Calculated properties

Compound  Case  Theory  Remark  Result
stack of two MoSSe monolayers with opposing dipoles (S-Mo-Se/Se-Mo-S) in the AbA BcB arrangement  out-of-plane pressure of 2 GPa, stacking labeled bottom to top, anions in uppercase  r2SCAN+rVV10  not checked against measurements  vdW gap d_vdW (atomic plane to atomic plane) 3.086 Å; out-of-plane potential difference (top minus bottom, in vacuum) -58.0 mV; interlayer C-mode frequency (rigid-layer approximation) 23.2 1/cm; rigid-layer breathing mode frequency 41.9 1/cm; energy difference between the two topmost valence bands at K 69 meV; electrostatic potential offset Δφ of the upper layer relative to the lower (averaged over atomic positions) -54.5 mV
AbbA BccB-stacked GaSe-type In2SeTe bilayer, upper layer Se-In-In-Te and lower layer Te-In-In-Se from the bottom  stacking listed bottom to top, anions in uppercase  optB86b-vdW  not checked against measurements; sensitive to the choice of valence shells  vdW gap d_vdW (atomic plane to atomic plane) 2.919 Å
single SnS2 sheet placed on a single polar sheet of CuBiP2S6  (√3×√3)R30° on (1×1), polar layer strained to fit, with SnS2 on its Cu-free face and its dipole pointing away from that face  optB86b-vdW  not checked against measurements  vdW gap d_vdW (atomic plane to atomic plane) 3.040 Å; electrostatic potential difference (top vacuum minus bottom vacuum) -0.371 V
a bilayer of PtSSe (S-Pt-Se from the bottom) on PtSSe (Se-Pt-S from the bottom) in AcB CbA stacking  sites lettered from the bottom, anions in capitals  DFT-LDA  not checked against measurements  vdW gap d_vdW (atomic plane to atomic plane) 2.852 Å; interlayer C-mode frequency (rigid-layer approximation) 10.9 1/cm; rigid-layer breathing mode frequency 30.3 1/cm
a bilayer of α-In2Se3-type Al2Se3 (fourfold side down) in AbBcA BcCaB stacking  sites lettered from the bottom, anions in capitals  DFT-LDA  not checked against measurements; rough, as the gap is nearly or fully closed  vdW gap d_vdW (atomic plane to atomic plane) 3.132 Å; out-of-plane potential difference (top minus bottom, in vacuum) -3255.7 mV; interlayer C-mode frequency (rigid-layer approximation) 14.4 1/cm; rigid-layer breathing mode frequency 25.2 1/cm
PtSSe (S-Pt-Se from the bottom) on ZrS2 bilayer in AbC AbC stacking  stacking sequence read from the bottom up, capital letters denote anions, lattice-matched by strain  r2SCAN+rVV10  not checked against measurements  vdW gap d_vdW (atomic plane to atomic plane) 2.874 Å; out-of-plane potential difference (top minus bottom, in vacuum) 631.0 mV; interlayer C-mode frequency (rigid-layer approximation) 21.8 1/cm; rigid-layer breathing mode frequency 34.1 1/cm; transferred electron density Δn (bottom layer → top layer) 3.43 ×10¹² cm⁻²
AbbA BcA-stacked parallel CdCl2-on-GaSe heterobilayer  stacking sequence read from the bottom up, capital letters denote anions, lattice-matched by strain  DFT-LDA  not checked against measurements  vdW gap d_vdW (atomic plane to atomic plane) 3.014 Å; out-of-plane potential difference (top minus bottom, in vacuum) 60.4 mV; interlayer C-mode frequency (rigid-layer approximation) 14.5 1/cm; rigid-layer breathing mode frequency 28.6 1/cm
parallel-oriented AlSe-on-ZrS2 heterobilayer (GaSe-type AlSe), AbC-AbbA  stacking sequence read from the bottom up, capital letters denote anions, lattice-matched by strain  optB86b-vdW  not checked against measurements; sensitive to the choice of valence shells  vdW gap d_vdW (atomic plane to atomic plane) 3.061 Å